With rev-vdW-DF2, we obtain for subsurface interstitial N under the Si-terminated tetragonal WSi2(112) surface (the most weakly bound atom of an adsorbed layer of 9.7 N atoms/nm² (8 per cell), with the others left on the surface, most stable site up to 2.15 Å deep) (remark: this method missed its lab check on pure metals; the layer reconstructs the surface, and other reconstructions may be lower; reference state: metastable, as a structure with one of the layer's atoms under the surface lies lower) an energy relative to N on the surface of 0.22 eV. Calculations on interstitial nitrogen beneath the stepped Ru(10-15) surface (least strongly bound atom of the N adlayer (9.9 nm⁻², 10 per cell), lowest-energy site at a depth of up to 2.15 Å, other adatoms remaining on the surface) with r²SCAN+rVV10 on rescaled rev-vdW-DF2 geometries (remark: the same calculation in rev-vdW-DF2 missed its lab check on pure metals; reference state: metastable, as a structure with two adatoms bonded lies lower) yield an energy relative to N on the surface of -0.03 eV.